At the r2SCAN+rVV10 level, amorphous Zr63Y30Si7 oxide (remark: a learned potential made the glass) shows a ρ of 5.249 g/cm3, a Young modulus of 126 GPa, an average cation coordination number of 6.33, an avg. bond length of 2.168 angstrom and a formation energy of -3.68 eV atom⁻¹.

According to r2SCAN+rVV10, glassy Zr15.1Hf11.8Al9.9O52.5N10.7 (remark: a learned potential made the glass) has a ρ of 6.469 g/cm3, a Young modulus of 150 GPa, an average cation coordination number of 5.80, an avg. bond length of 2.070 angstrom and a formation energy of -3.20 eV atom⁻¹.

At the r2SCAN with HSE06's shift level, amorphous Sn53In40Zn7 oxide (remark: a learned potential made the glass) shows a RI at 633 nm of 2.102.

At the r2SCAN+rVV10 level, glassy AsTe (atomic ratio As:Te = 14:86) (remark: a learned potential made the glass) shows a mean coordination of 2.35 and a formation energy of 0.123 eV atom⁻¹.

At the r2SCAN+rVV10 level, amorphous Al51Ba39Hf10 oxide (remark: a learned potential made the glass) shows a ρ of 4.721 g/cm3, a Young modulus of 68.2 GPa, an average cation coordination number of 5.34, an avg. bond length of 2.316 angstrom and a formation energy of -3.28 eV atom⁻¹.

According to r2SCAN+rVV10, amorphous Sb52Ge8Te40 (remark: a learned potential made the glass) has a ρ of 5.992 g/cm3, a Young modulus of 27.2 GPa, a mean coordination of 2.87, an avg. bond length of 2.867 angstrom and a formation energy of 0.0547 eV atom⁻¹.

At the r2SCAN with HSE06's shift level, glassy Zn38.3In6.3Mg3.9O51.6 (remark: a learned potential made the glass) shows a RI at 633 nm of 2.078.

At the r²SCAN level, glassy GeAsTeS (atomic ratio Ge:As:Te:S = 24:30:26:20) (remark: a learned potential made the glass) shows a static dielectric constant ε_0 of 16.2.

At the r2SCAN+rVV10 level, glassy Ta20.7Ti6.7Sc3O69.6 (remark: a learned potential made the glass) shows a ρ of 6.882 g/cm3, a Young modulus of 110 GPa, an average cation coordination number of 5.82, an avg. bond length of 1.981 angstrom and a formation energy of -3.14 eV atom⁻¹.

According to r2SCAN+rVV10, amorphous Si81Zr19 oxynitride with 65% N (remark: a learned potential made the glass) has a ρ of 3.373 g/cm3, a Young modulus of 165 GPa, an average cation coordination number of 4.29, an avg. bond length of 1.822 angstrom and a formation energy of -1.79 eV atom⁻¹.

According to r2SCAN with HSE06's shift, amorphous As30Se70 (remark: a learned potential made the glass; this method failed a lab check: Tauc gap, between like materials) has a calculated Tauc optical gap of 1.50 eV.

According to r2SCAN+rVV10, Al0.45B0.27Si0.23Ba0.05O1.59 glass (remark: a learned potential made the glass) has a ρ of 2.639 g/cm3, a Young modulus of 65.3 GPa, an average cation coordination number of 4.11, an avg. bond length of 1.787 angstrom and a formation energy of -2.97 eV atom⁻¹.

At the r2SCAN+rVV10 level, glassy SiBCO (atomic ratio Si:B:C:O = 10:50:33:7, ρ = 2.273 g/cm³) (remark: a learned potential made the glass) shows a Young modulus of 223 GPa, an avg. bond length of 1.695 angstrom, a formation energy of -0.0383 eV atom⁻¹ and a mean normal stress (positive in compression) of -4.8 GPa.

At the HSE06 level, glassy Si26.9Sc4.9Mg3.5O64.7 (remark: a learned potential made the glass) shows a calculated electronic gap counting tail states of 5.64 eV.

According to r2SCAN with HSE06's shift, glassy GeSiTeSe (atomic ratio Ge:Si:Te:Se = 44:14:24:18) (remark: a learned potential made the glass) has a RI at 1550 nm of 4.023.

According to r2SCAN+rVV10, amorphous In92Hf8 oxide (remark: a learned potential made the glass) has a ρ of 7.158 g/cm3, a Young modulus of 114 GPa, an average cation coordination number of 5.64, an avg. bond length of 2.155 angstrom and a formation energy of -1.97 eV atom⁻¹.

According to r2SCAN with HSE06's shift, glassy Ge23.1Ga9Zn4O63.8 (remark: a learned potential made the glass) has a calculated Tauc optical gap of 3.79 eV and a RI at 633 nm of 1.785.

According to a learned potential, amorphous Ge35Se65 has a ρ of 4.066 g/cm3, an atomic number density ρ_0 of 31.90 atoms/nm³ and a mean coordination number ⟨r⟩ of 2.708.

At the r2SCAN with HSE06's shift level, glassy Hf20.3Y9.8Zr4.9O65 (remark: a learned potential made the glass) shows a calculated Tauc optical gap of 5.43 eV and a RI at 633 nm of 2.065.

According to r2SCAN+rVV10, glassy Sn23.3Ge10O66.7 (remark: a learned potential made the glass) has a ρ of 5.853 g/cm3, a Young modulus of 98.1 GPa, an average cation coordination number of 5.48, an avg. bond length of 2.002 angstrom and a formation energy of -1.70 eV atom⁻¹.

At the r²SCAN level, amorphous Fe78P12Ni10 (remark: a learned potential made the glass) shows a ρ of 7.426 g/cm3, a mean coordination of 12.4, an avg. bond length of 2.568 angstrom and a formation energy of -0.0334 eV atom⁻¹.

At the r2SCAN with HSE06's shift level, glassy SiAsSe (atomic ratio Si:As:Se = 31:24:45) (remark: a learned potential made the glass) shows a RI at 1550 nm of 2.529.

According to r²SCAN, 50.4Nb2O5·17.6Ta2O5·31.9ZrO2 glass (remark: a learned potential made the glass) has a static dielectric constant ε_0 of 19.8.

According to r2SCAN with HSE06's shift, glassy Zn21.8Sn9.6W6.9O61.7 (remark: a learned potential made the glass) has a calculated Tauc optical gap of 3.32 eV and a RI at 633 nm of 2.017.